DFT results

DFT-r2SCAN run on MoGa2 [Cmcm] finished: plasma energy = 2.30 eV, RMS Fermi velocity = 3.31 ×10⁵ m/s, ρ0λ product = 33.6 ×10⁻¹⁶ Ω m², minimum plasma frequency = 2.08 eV, plasma frequency along the direction where it is highest = 2.63 eV, electrical resistivity times electron mean free path (ρ·λ) for transport along the best axis = 24.8 ×10⁻¹⁶ Ω m²
DFT-r2SCAN run on KRh2SbP [I4mm] finished: N(EF) including spin-orbit coupling = 0.28 per eV per atom
r2SCAN+rVV10 run on Ba2ZnBiP [P21/m] finished: ratio of bulk modulus to shear modulus = 1.81, vl = 3.17 km/s, shear wave velocity = 1.79 km/s, mean acoustic wave velocity = 1.99 km/s, ΘD = 182 K, κph,min = 0.35 W m⁻¹ K⁻¹
DFT-r2SCAN run on Mg5In5Sn2 [C2/m] finished: V/N = 23.7 Å3/atom
DFT-r2SCAN run on Cu4AgAu [F-43m] finished: bulk modulus K = 143 GPa
r2SCAN+rVV10 run on Ba2Y2Bi2S [I4/mmm] finished: bulk modulus K = 45 GPa
DFT-r2SCAN run on HoRuGa3 [Pm-3m] finished: L* = 78, CIE a* = -2, CIE b* = 3, C* = 4
r2SCAN+rVV10 shifted to the HSE06 gap run on γ-cesium lead iodide finished: long-wavelength refractive index = 2.26, high-frequency dielectric constant ε∞ = 5.09, refractive index at 589 nm = 2.51, Δn (long-wavelength limit) = 0.066, Δn at 589 nm = 0.118, photon energy at which the direct absorption coefficient reaches 1 μm⁻¹ = 2.40 eV; vs experiment: CsPbI3 (phase not stated): refractive index = 2.46 (at 435 nm)